DFT results

Crystal; Symmetry; System; Functional; Remark; Result
tetragonal hafnium cadmium aluminum antimonide (HfCdAl38Sb40); P-42m, tetragonal; -; r2SCAN+rVV10; -; ΔEf -0.21 eV atom⁻¹
trigonal Bi2SbS3; P-3m1, trigonal; temperature: 300, bands: hse06; derived from Boltzmann transport at a constant relaxation time (r2SCAN's bands fitted to HSE06's, with spin-orbit coupling), and from Boltzmann transport with scattering in proportion to the density of states (r2SCAN's bands fitted to HSE06's, with spin-orbit coupling); -; zero-doping Seebeck coefficient α at room temperature on which the constant-τ and τ⁻¹ ∝ DOS models agree 0.0 μV/K
Ti6Fe6H; P4/mmm; -; r²SCAN; -; "G-modulus 67 GPa; modulus of elasticity in tension 168 GPa"
SrLaGaSnO6; P21; wavelength: 248, thickness: 2000, diameter: 50, bias: 3, gap: HSE06, bands: semilocal, hole mobility: 10.6, shift: 0.28; AMSET (on r2SCAN's bands); with an input set by hand; electron mobility in the photodiode 75.6 cm²/Vs
zinc-blende ZnS; F-43m, cubic; -; DD-r2SCANH with spin-orbit coupling; -; energy by which the lowest direct gap exceeds the band gap with the DD-r2SCANH functional 0.00 eV
ZnGaPS; R3m; -; HSE; -; "calculated Eg (direct) 1.53 eV; calculated SOC-corrected band gap 1.49 eV"
rhombohedral Ra3Ba3IrAu intermetallic; R3, rhombohedral; -; r²SCAN; -; volume 55.1 Å3/atom
trigonal BeSeO4; P3121, trigonal; -; r2SCAN+rVV10; -; B0 57 GPa
rhombohedral SnInBiGeTe6; R3, rhombohedral; -; HSE; -; calculated Eg (direct) 1.42 eV
hexagonal Cs8AuTl6In5 intermetallic; P63/m, hexagonal; -; r2SCAN+rVV10; -; volume 42.6 Å3/atom
cubic ZrCoBi intermetallic; F-43m, cubic; -; G0W0 with spin-orbit coupling; -; calculated band-gap energy 1.08 eV
tetragonal strontium lanthanum bismuth telluride (Sr4LaBiTe4); I4/m, tetragonal; -; r2SCAN with the gap of HSE06, with independent particles; -; "Im(ñ) of the film at 248 nm 1.38; index of refraction of the film at 248 nm 2.60"